| Crystal | Space group | Theory | Result |
|---|---|---|---|
| D022 HfGa₃ | No. 139 | phonons alone in PBEsol, at 300 K | electron mean free path λ (300 K) 13.8 nm |
| double perovskite Cs₂KBiF₆ | - | HSE06 | calculated band gap Eg 6.32 eV |